We ran r²SCAN+rVV10//rev-vdW-DF2 on CH3C(CH2)CH3 adsorbed on N-terminated ε-TaN(10-11) (remark: the same calculation in rev-vdW-DF2 missed its lab check) and found that its adsorption energy, with more negative values meaning stronger binding is -2.23 eV and its formation energy relative to CH4(g) and H2(g) is 1.47 eV.
We ran ωB97M-V//r²SCAN+rVV10 on HCl adsorbed on a diamond (111) slab with each outermost C capped by one H (intact molecule, surface coverage 1.14 nm^-2) (remark: not checked against measurements) and found that its E_ad (negative values indicate attraction to the surface) is -0.14 eV.
When SiF2 adsorbed on silanol-terminated α-quartz SiO2(0001), 9.7 geminal Si–OH nm⁻² (intact molecule, surface coverage 0.70 nm^-2) is calculated with RPBE-D3//r²SCAN+rVV10 (remark: the same calculation in r2SCAN+rVV10 missed its lab check), the E_ad (negative values indicate attraction to the surface) is -0.36 eV.
We ran rev-vdW-DF2 on CF2 adsorbate on the clean (111) surface of rhodium (intact molecule, surface coverage 1.01 nm^-2) (remark: the same calculation in r2SCAN+rVV10 missed its lab check) and found that its E_ad (negative values indicate attraction to the surface) is -2.72 eV.
When AlH3(NMe3) adsorbed on Ru(0001), with a full layer of H in fcc hollows (intact molecule, surface coverage 0.99 nm^-2) is calculated with vdW-DF2 (remark: not checked against measurements), the E_ad (negative values indicate attraction to the surface) is -0.24 eV.
When HexSH adsorbed on β-Si3N4(0001) with 6.0 NH2 and 6.0 NH per nm² (intact molecule, surface coverage 0.67 nm^-2) is calculated with HSE06-D3//r²SCAN+rVV10 (remark: not checked against measurements), the E_ad (negative values indicate attraction to the surface) is -0.69 eV.
When SiMe4 adsorbed on hydroxylated rutile SnO2(110), with 4.7 terminal OH and 4.7 bridging OH per nm² (intact molecule, surface coverage 0.78 nm^-2) is calculated with rev-vdW-DF2//r²SCAN+rVV10 (remark: not checked against measurements; depends on the slab's thickness), the E_ad (negative values indicate attraction to the surface) is -0.36 eV.
We ran ωB97M-V//r²SCAN+rVV10 on W(NtBu)2(NMe2)2 adsorbed on bare α-Al2O3(0001) (coverage 0.73 per nm², intact) (remark: not checked against measurements) and found that its E_ad (negative values indicate attraction to the surface) is -4.10 eV.
We ran RPBE//rev-vdW-DF2 on CH3CHCH2 adsorbed on the Si-terminated (10-11) surface of hexagonal MoSi2 (remark: the same calculation in rev-vdW-DF2 missed its lab check) and found that its adsorption energy, with more negative values meaning stronger binding is -0.70 eV and its formation energy relative to CH4(g) and H2(g) is 2.34 eV.
When 2,3-dimethyl-1,3-butadiene adsorbed on bare Cu(111) (intact molecule, surface coverage 1.14 nm^-2) is calculated with rev-vdW-DF2 (remark: the same calculation in r2SCAN+rVV10 missed its lab check), the E_ad (negative values indicate attraction to the surface) is -0.71 eV.
We ran rev-vdW-DF2//r²SCAN+rVV10 on B2H6* on hexagonal La2O3(0001) hydroxylated to 10.0 OH per nm² (intact molecule, surface coverage 0.83 nm^-2) (remark: not checked against measurements; one of several forms of this termination; the surface is metastable, as it has a lower form; at best metastable, as a reacted form is lower in r2SCAN+rVV10) and found that its E_ad (negative values indicate attraction to the surface) is -0.33 eV.
We ran rev-vdW-DF2//r²SCAN+rVV10 on MgCp2 adsorbed on hydroxylated monoclinic HfO2(-111), with 2.3 terminal OH and 2.3 bridging OH per nm² (coverage 0.76 per nm², intact) (remark: not checked against measurements; partly dissociated, with a bond stretched by over 18%) and found that its E_ad (negative values indicate attraction to the surface) is -1.40 eV.
When MoO2F2/Mo(110) is calculated with RPBE//rev-vdW-DF2 (remark: the same calculation in rev-vdW-DF2 missed its lab check), the adsorption energy, with more negative values meaning stronger binding is -2.51 eV and the ΔE_form (ref. Mo(s), HF(g), H2O(g), H2(g)) is -3.23 eV.
We ran ωB97M-V//r²SCAN+rVV10 on SiH3Cl/monolayer MoS2, freestanding (intact molecule, surface coverage 0.72 nm^-2) (remark: not checked against measurements) and found that its E_ad (negative values indicate attraction to the surface) is -0.33 eV.
We ran CCSD(T)-corrected RPA+rSE//r²SCAN+rVV10 on H2O on Si(111) terminated by one Cl atom per surface Si atom (intact molecule, surface coverage 0.87 nm^-2) (remark: not checked against measurements) and found that its E_ad (negative values indicate attraction to the surface) is -0.12 eV.
We ran RPBE//rev-vdW-DF2 on cyclo[CH2CH2CH2CH2CH2CH2] adsorbed on Si-terminated Mo5Si3(110) (remark: the same calculation in rev-vdW-DF2 missed its lab check) and found that its adsorption energy, with more negative values meaning stronger binding is 0.27 eV and its formation energy relative to CH4(g) and H2(g) is 4.98 eV.
We ran rev-vdW-DF2 on CO adsorbed on the Si-terminated (112) surface of tetragonal WSi2 (remark: this method missed its lab check) and found that its adsorption energy, with more negative values meaning stronger binding is -0.85 eV and its energy of formation from CH4(g), H2O(g) and H2(g) is 1.90 eV.
When Al(Me-amd)(C2H5)2 on the Al/Ni-terminated NiAl(110) surface (Me-amd: N,N'-dimethylacetamidinate) is calculated with optB88-vdW//rev-vdW-DF2 (remark: the same calculation in rev-vdW-DF2 missed its lab check), the adsorption energy, with more negative values meaning stronger binding is -1.56 eV and the ΔE_form (ref. Al(s), CH4(g), NH3(g), H2(g)) is 4.25 eV.
We ran r²SCAN+rVV10//rev-vdW-DF2 on CH2CHCHCO adsorbed on Ir(211) (remark: the same calculation in rev-vdW-DF2 missed its lab check) and found that its adsorption energy, with more negative values meaning stronger binding is -3.93 eV and its energy of formation from CH4(g), H2O(g) and H2(g) is 3.25 eV.
When SiMe3(OMe) adsorbed on hydroxylated monoclinic ZrO2(-111), with 4.5 bridging OH per nm² (coverage 0.75 per nm², intact) is calculated with ωB97M-V//r²SCAN+rVV10 (remark: not checked against measurements; a bond of the surface opens), the E_ad (negative values indicate attraction to the surface) is -1.12 eV.
When AlMe2Cl adsorbed on Ge(100)-(2×1), with one SH and one H on each dimer, and every SH on the same side of the row (intact molecule, surface coverage 0.78 nm^-2) is calculated with RPBE-D3//r²SCAN+rVV10 (remark: not checked against measurements; counts from the monomer, though the vapour can be largely dimers), the E_ad (negative values indicate attraction to the surface) is -0.93 eV.
When H2/θ-CuAl2(001) (Al termination, CH3 precoverage 8.2 nm⁻²) (periodic surface cell of 1.46 square nanometres) is calculated with r²SCAN+rVV10//rev-vdW-DF2 (remark: the same calculation in rev-vdW-DF2 missed its lab check on clean surfaces), the adsorption energy, with more negative values meaning stronger binding is -0.05 eV and the adsorption energy penalty vs. the clean surface (positive = weaker binding) is 0.00 eV.
We ran vdW-DF2 on iPrOH adsorbed on bare Co(0001) (coverage 1.19 per nm², intact) (remark: the same calculation in r2SCAN+rVV10 missed its lab check) and found that its E_ad (negative values indicate attraction to the surface) is -0.51 eV.
We ran optB88-vdW//rev-vdW-DF2 on C6H6 adsorbed on the Mo/N-terminated (001) surface of β-Mo2N (remark: the same calculation in rev-vdW-DF2 missed its lab check) and found that its adsorption energy, with more negative values meaning stronger binding is -2.49 eV and its formation energy relative to CH4(g) and H2(g) is 3.79 eV.
When AlF3 adsorbed on Al-terminated γ-TiAl(110) is calculated with optB88-vdW//rev-vdW-DF2 (remark: the same calculation in rev-vdW-DF2 missed its lab check), the adsorption energy, with more negative values meaning stronger binding is -2.21 eV and the formation energy referenced to solid Al and gas-phase HF and H2 is -6.27 eV.
When iPr-dad adsorbed on Ni/Si-terminated NiSi(111) (iPr-dad: 1,4-diisopropyl-1,4-diazabutadiene) is calculated with r²SCAN+rVV10//rev-vdW-DF2 (remark: the same calculation in rev-vdW-DF2 missed its lab check; the surface itself rearranges), the adsorption energy, with more negative values meaning stronger binding is -4.00 eV and the energy of formation from CH4(g), NH3(g) and H2(g) is 5.40 eV.
When aniline adsorbed on bare C54-TiSi2(001) (intact molecule, surface coverage 0.64 nm^-2) is calculated with r²SCAN+rVV10 (remark: not checked against measurements; the thin slab distorts; the surface is metastable, as it has a lower form; a bond of the surface opens), the E_ad (negative values indicate attraction to the surface) is -1.75 eV.
We ran r²SCAN+rVV10//rev-vdW-DF2 on atomic F adsorbed on Si-terminated IrSi(011) (axes b < a < c) precovered with 5.7 F per nm² (periodic surface cell of 1.57 square nanometres) (remark: the same calculation in rev-vdW-DF2 missed its lab check on clean surfaces; the surface itself rearranges; an adsorbed state may be short-lived) and found that its adsorption energy, with more negative values meaning stronger binding is -4.10 eV and its adsorption energy penalty vs. the clean surface (positive = weaker binding) is 1.39 eV.
When H2S on GaN(0001) terminated by a 3:1 mix of OH and H2O on the top Ga atoms (intact molecule, surface coverage 0.95 nm^-2) is calculated with RPA+rSE@PBEsol//r²SCAN+rVV10 (remark: not checked against measurements; the slab has an unscreened polarization field; the surface is metastable, as it has a lower form), the E_ad (negative values indicate attraction to the surface) is -0.36 eV.
We ran r²SCAN+rVV10 in VASP on trifluoroacetylacetone (enol) adsorbed on bare W(110) (intact molecule, surface coverage 0.88 nm^-2) (remark: this method missed its lab check) and found that its E_ad (negative values indicate attraction to the surface) is -3.40 eV.
We ran r²SCAN+rVV10//rev-vdW-DF2 on EtCpH adsorbed on Al/Co-terminated CoAl(110) (EtCpH: 1-ethylcyclopentadiene) (remark: the same calculation in rev-vdW-DF2 missed its lab check; the slab's lower magnetic state isn't used) and found that its adsorption energy, with more negative values meaning stronger binding is -2.39 eV and its formation energy relative to CH4(g) and H2(g) is 5.63 eV.
When CH2NH adsorbed on Si-terminated ZrSi2(021) (axes c < a < b) is calculated with r²SCAN+rVV10//rev-vdW-DF2 (remark: the same calculation in rev-vdW-DF2 missed its lab check), the adsorption energy, with more negative values meaning stronger binding is -2.15 eV and the energy of formation from CH4(g), NH3(g) and H2(g) is 0.54 eV.